DFT results

AgLi₂Sb in Fm3̄m, cubic
functional: PET-MAD-S 1.6 (machine-learned potential)
formation energy: -0.44 eV per atom

Al3P2As in P3m1
functional: SCAN
hole mass (harmonic mean over directions): 0.331 m_e